Calculated properties

Task: estimate the PBEsol on HSE06 geometries result for Au at the Ga position in alpha-gallium mononitride (charge +1, spin 3/2, about C3v symmetry, nucleus: Ga with 4 N at 1.93 to 1.96 Å, 3.25 Å from the atom with the most spin, mean of 3 alike) (remark: the isotropic part lacks core polarization).
Answer: Fermi contact term for ⁶⁹Ga -11.6 MHz and b(⁶⁹Ga) (axial hf term, A∥ = a + 2b) 1.11 MHz

Task: estimate the DD-PBE0 on HSE06 geometries result for Ca on Ga's site next to Sn on Ga's site in beta-Ga2O3 in C2/m (charge +1, spin 1/2, on the Ga site with 6 O at a mean 2.00 Å and the Ga site with 6 O at a mean 2.00 Å, about C1 symmetry, nucleus: Ga with 4 O at 1.81 to 1.90 Å, 1.9 Å from the atom with the most spin) (remark: the isotropic part lacks core polarization).
Answer: Fermi contact term for ⁶⁹Ga -73.9 MHz and b(⁶⁹Ga) (axial hf term, A∥ = a + 2b) 1.96 MHz